| compound | space group | system | theory | bulk resistivity × MFP, c direction [10⁻¹⁶ Ω m²] |
|---|---|---|---|---|
| HfZr2C3 | I4/mmm | on the lattice of HfTa2C3 | r2SCAN | 31.53 |